Computed values

compound; case; theory; remark; minimum Al–F distance [angstrom]; avg. bond-vector change (far from dopants) [angstrom]
vacuum-separated ZrO2 (001) slab containing 6 cation layers and constructed from the monoclinic structure (space group P21/c); 2×1, no adsorbates, 1 Al_Zr + 1 F_O / 54 Å², dopants mid-film; r2SCAN+rVV10; not checked against measurements; 2.35; 0.03